Computed values

| formula | method | remark | ETS − EIS, with the adsorbed reactant as initial state [eV] |
|---|---|---|---|
| decomposition of adsorbed CNH to adsorbed NH and adsorbed atomic carbon on the Ni(111) surface | optB88-vdW//rev-vdW-DF2 | the same calculation in rev-vdW-DF2 missed its lab check | 1.62 |